compound  symmetry  system  functional  remark  result
molybdenum  Im-3m, #229  tensile loading in the [110] direction, uniaxial stress state  r2SCAN  past the first instability in r2SCAN  transverse strain ε<sub>⊥</sub> orthogonal to [001] and the load under an applied tensile strain of 37.5% -7.1 %
LiTaO3  R3c  LiNbO3-type structure, in compression along [0001], other stresses relaxed  r2SCAN  -  ε<sub>trans</sub> (⊥ load, ⊥ [2-1-10]) at ε<sub>axial</sub> = −12% 4.0 %
cadmium telluride  F-43m, #216  tensile loading in the [110] direction, uniaxial stress state  r2SCAN  -  transverse strain ε_[001] under an applied tensile strain of 15% -12.1 %; transverse strain ε_[001] under an applied tensile strain of 17.5% -14.6 %; transverse strain ε_[001] under an applied tensile strain of 20% -17.2 %; transverse strain ε_[001] under an applied tensile strain of 22.5% -19.9 %; transverse strain ε_[001] under an applied tensile strain of 23.8% -21.4 %; transverse strain ε_[001] under an applied tensile strain of 25% -22.8 %
AlN  P63mc  ordered alloy with Mn on 1 of 8 Al sites, wurtzite structure, neutral Al7MnN8 cell of symmetry P3m1, in tension along [0001], other stresses relaxed  r2SCAN  -  transverse strain ε<sub>⊥</sub> orthogonal to [2-1-10] and the load under an applied tensile strain of 15% -2.1 %; transverse strain ε<sub>⊥</sub> orthogonal to [2-1-10] and the load under an applied tensile strain of 16.2% -2.1 %; transverse strain ε<sub>⊥</sub> orthogonal to [2-1-10] and the load under an applied tensile strain of 16.7% -2.0 %; transverse strain ε<sub>⊥</sub> orthogonal to [2-1-10] and the load under an applied tensile strain of 17.5% -2.0 %
germanium  Fd-3m, #227  tensile loading in the [111] direction, uniaxial stress state  r2SCAN  -  transverse strain ε_[1-10] under an applied tensile strain of 1% -0.1 %; transverse strain ε_[1-10] under an applied tensile strain of 2.5% -0.3 %; transverse strain ε_[1-10] under an applied tensile strain of 5% -0.6 %; transverse strain ε_[1-10] under an applied tensile strain of 7.5% -0.8 %; transverse strain ε_[1-10] under an applied tensile strain of 10% -1.0 %; transverse strain ε_[1-10] under an applied tensile strain of 12.5% -1.1 %
iridium  Fm-3m, #225  compression ∥ [100], all other σ<sub>ij</sub> = 0  r2SCAN  -  transverse strain ε_[010] under an applied compressive strain of 0.8% 0.2 %; transverse strain ε_[010] under an applied compressive strain of 2% 0.6 %; transverse strain ε_[010] under an applied compressive strain of 4% 1.3 %; transverse strain ε_[010] under an applied compressive strain of 6% 2.0 %; transverse strain ε_[010] under an applied compressive strain of 8% 2.9 %
TiN  Fm-3m  in tension along [100], other stresses relaxed  r2SCAN  past the first instability in r2SCAN  transverse strain ε<sub>⊥</sub> orthogonal to [010] and the load under an applied tensile strain of 10% -1.4 %; transverse strain ε<sub>⊥</sub> orthogonal to [010] and the load under an applied tensile strain of 12.5% -1.8 %; transverse strain ε<sub>⊥</sub> orthogonal to [010] and the load under an applied tensile strain of 15% -2.1 %; transverse strain ε<sub>⊥</sub> orthogonal to [010] and the load under an applied tensile strain of 17.5% -2.4 %
SiO2  P3121  α-quartz structure, in tension along [10-10], other stresses relaxed  r2SCAN  -  transverse strain ε_[-12-10] under an applied tensile strain of 42.5% -2.8 %; transverse strain ε_[-12-10] under an applied tensile strain of 43.8% -2.6 %
hafnium oxide  P2<sub>1</sub>/c, #14  baddeleyite cell with a < b < c and β = 100°, tensile strain along [101] under uniaxial-stress conditions  r2SCAN  -  transverse strain ε_[010] under an applied tensile strain of 6.2% -2.1 %; transverse strain ε_[010] under an applied tensile strain of 7.5% -2.6 %
NiAl  Pm-3m  under a constant hydrostatic pressure of 8 GPa, in tension along [111], other stresses relaxed, stress and strain counted from the hydrostatic state  r2SCAN  past the first instability in r2SCAN  transverse strain ε_[1-10] under an applied tensile strain of 30% -6.1 %; transverse strain ε_[1-10] under an applied tensile strain of 32.5% -6.6 %
NbN  Fm-3m  in tension along [111], other stresses relaxed  r2SCAN  in r2SCAN the structure is unstable, or nearly so, even before it's strained  transverse strain ε<sub>⊥</sub> orthogonal to [1-10] and the load under an applied tensile strain of 60% -9.4 %
RuAl  Pm-3m  under a constant hydrostatic pressure of 8 GPa, in tension along [111], other stresses relaxed, stress and strain counted from the hydrostatic state  r2SCAN  run without spin, though a magnetic state lies lower at the highest stress; past the first instability in r2SCAN  transverse strain ε_[1-10] under an applied tensile strain of 15% -3.8 %; transverse strain ε_[1-10] under an applied tensile strain of 17.5% -4.4 %; transverse strain ε_[1-10] under an applied tensile strain of 20% -5.1 %; transverse strain ε_[1-10] under an applied tensile strain of 22.5% -5.7 %; transverse strain ε_[1-10] under an applied tensile strain of 25% -6.3 %; transverse strain ε_[1-10] under an applied tensile strain of 27.5% -6.9 %
cobalt disilicide  Fm-3m, #225  CaF2-type, under uniaxial tensile stress along [221]  r2SCAN  -  transverse strain ε_[1-10] under an applied tensile strain of 12.5% -2.4 %
gallium arsenide  F-43m, #216  tensile loading in the [210] direction, uniaxial stress state  r2SCAN  -  transverse strain ε_[001] under an applied tensile strain of 1% -0.4 %; transverse strain ε_[001] under an applied tensile strain of 2.5% -0.9 %; transverse strain ε_[001] under an applied tensile strain of 5% -1.8 %; transverse strain ε_[001] under an applied tensile strain of 7.5% -2.8 %; transverse strain ε_[001] under an applied tensile strain of 10% -3.8 %; transverse strain ε_[001] under an applied tensile strain of 12.5% -4.8 %
Ta  Im-3m  in tension along [110], other stresses relaxed  r2SCAN  past the first instability in r2SCAN  transverse strain ε<sub>⊥</sub> orthogonal to [001] and the load under an applied tensile strain of 40% -4.6 %
LiNbO3  R3c  LiNbO3-type structure, in tension along [2-1-10], other stresses relaxed  r2SCAN  -  transverse strain ε_[01-10] under an applied tensile strain of 1% -0.2 %; transverse strain ε_[01-10] under an applied tensile strain of 2.5% -0.5 %; transverse strain ε_[01-10] under an applied tensile strain of 5% -0.8 %; transverse strain ε_[01-10] under an applied tensile strain of 6.2% -0.9 %; transverse strain ε_[01-10] under an applied tensile strain of 7.5% -1.0 %; transverse strain ε_[01-10] under an applied tensile strain of 8.1% -1.0 %
tungsten  Im-3m, #229  stretched along [111] with all other stress components relaxed to a constant 8 GPa hydrostatic pressure, stress and strain in excess of their hydrostatic values  r2SCAN  -  transverse strain ε<sub>⊥</sub> orthogonal to [1-10] and the load under an applied tensile strain of 1% -0.3 %; transverse strain ε<sub>⊥</sub> orthogonal to [1-10] and the load under an applied tensile strain of 2.5% -0.7 %; transverse strain ε<sub>⊥</sub> orthogonal to [1-10] and the load under an applied tensile strain of 5% -1.5 %; transverse strain ε<sub>⊥</sub> orthogonal to [1-10] and the load under an applied tensile strain of 7.5% -2.2 %; transverse strain ε<sub>⊥</sub> orthogonal to [1-10] and the load under an applied tensile strain of 10% -2.8 %; transverse strain ε<sub>⊥</sub> orthogonal to [1-10] and the load under an applied tensile strain of 12.5% -3.4 %
silicon  Fd-3m, #227  ordered alloy with As on 1 of 32 Si sites, Si<sub>31</sub>As (I-43m), uncharged cell, stretched in the [111] direction with all other strains free to relax  r2SCAN  run without spin, though a magnetic state lies lower at the highest stress  transverse strain ε<sub>⊥</sub> orthogonal to [1-10] and the load under an applied tensile strain of 1% -0.2 %; transverse strain ε<sub>⊥</sub> orthogonal to [1-10] and the load under an applied tensile strain of 2.5% -0.5 %; transverse strain ε<sub>⊥</sub> orthogonal to [1-10] and the load under an applied tensile strain of 5% -0.9 %; transverse strain ε<sub>⊥</sub> orthogonal to [1-10] and the load under an applied tensile strain of 7.5% -1.2 %; transverse strain ε<sub>⊥</sub> orthogonal to [1-10] and the load under an applied tensile strain of 10% -1.4 %; transverse strain ε<sub>⊥</sub> orthogonal to [1-10] and the load under an applied tensile strain of 12.5% -1.6 %
indium phosphide  F-43m, #216  tensile loading in the [210] direction, uniaxial stress state  r2SCAN  -  transverse strain ε<sub>⊥</sub> orthogonal to [001] and the load under an applied tensile strain of 27.5% 1.1 %